Simulation summary

crystal; case; method; remark; molecular adsorption energy (negative if bound) [eV]
(101)-oriented α-cristobalite SiO2 capped with 4.9 OCH3 per nm² of surface; (dimethylamino)trimethylsilane adsorbed, 1.63 nm² surface unit cell; optB88-vdW//r²SCAN+rVV10; "not checked against measurements; a lower, reacted state exists"; -0.64